| crystal | system | functional | remark | result |
|---|---|---|---|---|
| SiO$_{2}$ on (11$\bar{2}$0) 4H-SiC | C atom (bonded to 4 Si at 1.81 to 1.91 Å; bonded to the added Si; 2.3 Å into the 4H-SiC from the interface) at Si on C's site (charge +2; 2.6 Å into the 4H-SiC from the interface) in a stack | PBEsol ΔSCF on HSE06 geometries | atoms' shifts narrowly missed their lab check; one small model of the interface; includes a wider rearrangement of the stack; atoms move off their sites | final-state (screening) part of the C 1s shift (relative to the same atom without the defect) -0.16 eV |
| diamond (carbon) | substitutional As impurity (AsC), charge +1, atom: C with 4 C at 1.52 to 1.56 Å, 2.6 Å from the defect | r2SCAN ΔSCF | such values missed their lab check; one k-point can split like atoms by about 0.3 eV | final-state (screening) part of the C 1s shift (relative to the perfect crystal) -0.02 eV |